Simulation summary

r2SCAN with a full core hole predicts that a random O atom in amorphous InGaZnO_x (In/Ga/Zn molar ratio 3/1/1) (pristine structure) (remark: such values missed their lab check; a learned potential made the glass) has a 1σ scatter in the centre of gravity of the oxygen K-edge absorption among 32 sites of 0.23 eV, a centre of gravity of the oxygen K-edge absorption spectrum in the range 528–548 eV (broadened by 1 eV, calibrated to the experimental ZnO peak), mean for the 8 sites with 2 In and 1 Ga nearest neighbours of 538.42 eV, a site-averaged O K-edge XANES centroid for O coordinated by 2 In + 1 Ga + 1 Zn (3 sites, range 528–548 eV, broadening 1 eV, aligned to the experimental ZnO peak) of 538.60 eV, an E_centroid (O K-edge XAS, 528–548 eV, 1 eV broadening, calibrated to expt. ZnO peak, avg. of the 5 sites bonded to 3 In) of 538.16 eV, a centre of gravity of the oxygen K-edge absorption spectrum in the range 528–548 eV (broadened by 1 eV, calibrated to the experimental ZnO peak), mean for the 7 sites with 3 In and 1 Ga nearest neighbours of 538.44 eV and an E_centroid (O K-edge XAS, 528–548 eV, 1 eV broadening, calibrated to expt. ZnO peak, avg. of the 4 sites bonded to 4 In) of 538.32 eV.